First-principles data

When the reactant complex of the gas-phase abstraction SiH(N(CH3)2)3 + Br → Si(N(CH3)2)3 + HBr (doublet) is calculated with r²SCAN-D4//ωB97X-D3(BJ) (remark: not checked against measurements), the enthalpy at 298 K with respect to the infinitely separated reactants is -79.1 kJ/mol.